[vdW-DF3-opt2] ordered Zr0.5Ti1.5Ge [I4mm, tetragonal]: V/N = 16.9 Å³/atom
[DFT-PBEsol] Hg5SSeTe3 [R3m, rhombohedral], +1% axial strain in the [0001] direction: V/N = 31.6 Å³/atom